NaBaCdAs2 [C2/m] was studied in HSE06, where its calculated electronic band gap equals 0.46 eV.